Calculated properties

bismuth selenide bromide in P3m1, #156 / HSEsol / strong-absorption onset (α = 10 μm⁻¹) 2.731 eV / reflectance at 589 nm 29.94 % / n(589 nm) 3.412 / imaginary part of the refractive index at 589 nm 0.123 / n(193 nm) 0.603 / imaginary part of the refractive index at 193 nm 1.935
Al7NP6 in R3m / MACE-MPA-0 (machine-learned potential) / K_0 98 GPa
Cd₆S₂SeTe₃ in Cm, #8, -1% biaxial strain in the (001) plane / Stillinger-Weber (force field) / cell volume per atom 29.3 A^3/atom
Hf₂TaNbCr₈ in P4̄m2, #115 / MACE-MPA-0 (machine-learned potential) / Hill shear modulus 70.79 GPa / E_Hill 190.2 GPa / elastic stiffness constant C11 303.0 GPa / elastic stiffness constant C12 141.2 GPa / elastic stiffness constant C13 164.8 GPa / elastic stiffness constant C33 279.7 GPa
cupric chloride, isolated sheet, -1.2% uniaxial strain in its plane, at right angles to a shortest lattice vector / DFT (r2SCAN) (remark: doubtful: the run may have ended in a false, metastable or unconverged electronic or spin state) / N(E) within ~0.2 eV of E_F 1.115 states/eV per atom
Ba2In7Sn in P-4m2, at 1 GPa / DFT (r2SCAN) (remark: doubtful) / N(E) within ~0.2 eV of E_F 0.253 states/eV per atom
C₆H₃I₂NO₃ in P1̄, #2 / rSCAN / effective mass of electrons 4.10 m_e
C₂H₆N₁₀S₂ in P1̄, #2, +0.5% biaxial strain in the (001) plane / HSE06+D3 / calculated bandgap 3.43 eV